Calculated properties

| Formula | Space group | Theory | Remark | Result |
|---|---|---|---|---|
| SiSn | I213 | GGA-PBEsol | - | electron-phonon coupling strength λ 0.936; mean free path of electrons at 300 K 2.689 nm |
| Ba2IrH5 | I4mm | HSE06 | doubtful | average electron effective mass 0.85 m0 |
| AgS | C2/m | HSE06 | doubtful: it relaxed to a cell whose proportions differ from the given one's by over 8% | density of electronic states g(E) within roughly 0.4 eV on either side of the Fermi level 0.114 states/eV per atom; frequency of the highest optical mode at Γ in the computed cell 341.4 cm-1 |
| Sc2Ga2AlN5 | R3m | EV93 | - | mean electronic dielectric constant ε∞ 8.074; static refractive index n(0) averaged over directions 2.841; birefringence (ne − no) -0.053 |